CoO<sub>12</sub>Te<sub>4</sub>Zn<sub>3</sub> in P-1
functional: r2SCAN+rVV10
largest spin moment on one atom: 2.622 μB
energy of mixing from CoTeO3 and ZnTeO3 in the Pnma structure: 0.033 meV/atom

TiTaO4, (010) film, about 11 Å thick (on the ordered crystal's own axes), with Se for the outermost O
functional: HSE06
largest spin moment on one atom: 0.727 μB

LiNbO3-type zinc metatitanate, point defect Re<sub>Zn</sub>, sublattice concentration 1/8
functional: r2SCAN
remark: doubtful: two programs disagree under PBEsol
largest spin moment on one atom: 1.172 μB

lead iron hafnium oxide (PbFe<sub>2</sub>HfO<sub>6</sub>) in Pmn2<sub>1</sub>
functional: r2SCAN+rVV10
remark: not the ground state
largest spin moment on one atom: 4.043 μB